Calculated properties

Sr2Ag (I4/mmm), constrained to the Ba2Ag lattice
functional: PBEsol
intrinsic resistivity at 300 K: 26.5 μΩ-cm